crystal & space group & system & theory & remark & principal ¹⁷O hyperfine value (smallest in size) [MHz] & principal ¹⁷O hyperfine value (middle in size) [MHz] & principal ¹⁷O hyperfine value (largest in size) [MHz] & core-polarization part of the isotropic ¹⁷O hyperfine coupling [MHz] \\
\hline
monoclinic HfO2 & P21/c & C on O's site next to a vacancy of O, charge -1, spin 1/2, on the O site with 4 Hf at a mean 2.20 Å and the O site with 3 Hf at a mean 2.08 Å, about C1 symmetry, nucleus: O with 3 Hf at 2.05 to 2.14 Å, 3.61 Å from the atom with the most spin & HSE06 & - & -8.11 & -8.26 & -16.3 & 1.93 \\
GaInO$_4$Zn & P2/m & Co$_{\mathrm{Ga}}$, Ga and Zn ordered in rows, charge 0, spin 2, about Cs symmetry, nucleus: O with 1 Co at 1.91 Å, 2 Zn at 1.98 Å and 1 Ga at 2.10 Å, 1.91 Å from the atom with the most spin & HSE06 & - & -7.67 & -14.9 & -23.7 & 5.66 \\
α-quartz SiO2 & P3221 & P on Si's site next to interstitial F, charge +1, spin 1/2, about C1 symmetry, nucleus: O with 2 Si at 1.60 to 1.61 Å, 2.58 Å from the atom with the most spin & HSE06 & HSE06, which gave the structure, may spread the hole too far & -2.11 & -2.34 & -18.7 & 4.27 \\
rutile GeO$_2$ & P4$_2$/mnm & V$_{\mathrm{Ge}}$, charge 0, spin 1, about Cs symmetry, nucleus: O with 1 O at 1.23 Å, part of the defect and with the most spin & HSE06 & a lower, rearranged state exists; the state is in doubt; the ground state is unsure & 59.9 & -114 & -115 & 96.2 \\
sapphire (Al$_2$O$_3$) & - & (C$_{\mathrm{O}}$ + V$_{\mathrm{O}}$) complex, charge -1, spin 1/2, about C1 symmetry, nucleus: O with 4 Al at 1.86 to 1.97 Å, 1.97 Å from the atom with the most spin & HSE06 & - & -17.5 & -17.5 & -30.5 & 3.09 \\
baddeleyite (O$_2$Zr) & - & Ge$_{\mathrm{Zr}}$, charge +1, spin 1/2, about C1 symmetry, nucleus: O with 4 Zr at 2.15 to 2.29 Å, 2.53 Å from the atom with the most spin & HSE06 & - & -1.44 & -1.53 & -13.8 & 3.15 \\
anatase TiO2 & I41/amd & Fe on Ti's site, charge 0, spin 2, about D2d symmetry, nucleus: O with 1 Fe at 1.83 Å and 2 Ti at 2.01 Å, 1.83 Å from the atom with the most spin, mean of 2 alike & HSE06 & - & -5.35 & 5.98 & -15.0 & -0.05 \\
4H-SiC & P63mc & interstitial O next to interstitial O, 4H polytype, charge +1, spin 1/2, about Cs symmetry, nucleus: O with 1 C at 1.39 Å and 2 Si at 1.70 to 1.71 Å, part of the defect, 1.39 Å from the atom with the most spin & HSE06 & this charge is never the stable one & -8.43 & -9.22 & -26.9 & 2.52 \\
HfO$_4$Zr & Pc & Fe$_{\mathrm{Hf}}$, polar orthorhombic phase, Hf and Zr in alternate (001) planes, charge +2, spin 2, about C1 symmetry, nucleus: O with 1 Fe at 1.88 Å, 1 Hf at 2.16 Å and 1 Zr at 2.33 Å, 1.88 Å from the atom with the most spin & HSE06 & a lower, rearranged state exists; the ground state is unsure & 1.02 & 4.28 & -54.4 & 15.1 \\
sinoite (N$_2$OSi$_2$) & - & (O$_{\mathrm{N}}$ + V$_{\mathrm{N}}$) complex, charge +1, spin 1/2, about C1 symmetry, nucleus: O with 2 Si at 1.62 to 1.65 Å, 3.94 Å from the atom with the most spin & HSE06 & this charge is never the stable one & -26.9 & -27.4 & -35.7 & 1.50 \\
HfSiO4 & I41/amd & N on O's site, charge 0, spin 1/2, about Cs symmetry, nucleus: O with 1 Si at 1.63 Å and 2 Hf at 2.11 to 2.26 Å, 3.04 Å from the atom with the most spin, mean of 2 alike & HSE06 & - & -0.22 & -0.38 & -5.01 & 1.11 \\
beta-Ga$_2$O$_3$ & - & V$_{\mathrm{Ga}}$, charge 0, spin 1/2, on the Ga site with 4 O at a mean 1.84 Å, about C1 symmetry, nucleus: O with 1 O at 1.31 Å and 1 Ga at 2.20 Å, with the most spin & HSE06 & this charge is never the stable one & 48.0 & 51.8 & -256 & 85.0 \\
hexagonal La$_2$O$_3$ & P-3m1 & (V$_{\mathrm{La}}$ + V$_{\mathrm{O}}$) complex, charge -2, spin 1/2, on the O site with 4 La at a mean 2.39 Å, about Cs symmetry, nucleus: O with 6 La at 2.65 to 2.88 Å, 5.11 Å from the atom with the most spin & HSE06 & - & -1.82 & -1.99 & -5.83 & 0.51 \\
wurtzite OZn & - & V$_{\mathrm{Zn}}$, charge 0, spin 1, about Cs symmetry, nucleus: O with 4 Zn at 1.95 to 1.99 Å, 3.02 Å from the atom with the most spin, mean of 2 alike & HSE06 & - & 0.99 & 1.04 & -8.10 & 2.54 \\
cubic GaP & - & O$_{\mathrm{P}}$, charge 0, spin 1/2, about C3v symmetry, nucleus: O with 3 Ga at 2.00 Å, part of the defect, 2.9 Å from the atom with the most spin & HSE06 & - & -177 & -177 & -197 & 1.34 \\